DFT results

At the r2SCAN level, substitutional P on the Ni site in monoclinic WNiO4 (1 in 4) (remark: not the ground state) shows a net μ_spin per cell of 5 μB and a maximum spin magnetic moment on a single atom of 1.674 μB.
According to r2SCAN+D3(BJ), substitutional Cs on the Ba site (12-fold site) in Ta2SrBa3O9 (P-3m1, no. 164) (16.7% Cs) has a net μ_spin per cell of 1 μB and a maximum spin magnetic moment on a single atom of 0.110 μB.